First-principles data

Formula & Space group & System & Theory & ε(2+/+) − E$_{v}$ [eV] & E$_{c}$ − ε(2+/+) [eV] & ε(+/0) − E$_{v}$ [eV] & E$_{c}$ − ε(+/0) [eV] & ε(0/-) − E$_{v}$ [eV] & E$_{c}$ − ε(0/-) [eV] \\
\hline
YCuOSe & P4/nmm & V on Cu's site & HSE06 & 0.38 & 2.05 & 1.52 & 0.91 & 1.93 & 0.50 \\